DFT results

[DFT (PBEsol)] strontium gallium oxide SrGa2O4 (P21/m): mean distance from the Ga site to its 6 nearest neighbours = 2.009 Å
[hybrid DFT (HSE06)] gallium scandium indium nitride GaScInN3 (P2/m): mean distance from the Ga site to its 6 nearest neighbours = 2.192 Å
[DFT (r2SCAN)] gallium niobium oxide GaNbO4 (C2/m): mean distance from the Ga site to its 6 nearest neighbours = 1.986 Å
[DFT (PBEsol)] Sc3Ga2N5 (C2/m): mean distance from the Ga site to its 6 nearest neighbours = 2.167 Å
[DFT (PBEsol)] ScGa2AlN4 (P2/m): mean distance from the Ga site to its 6 nearest neighbours = 2.125 Å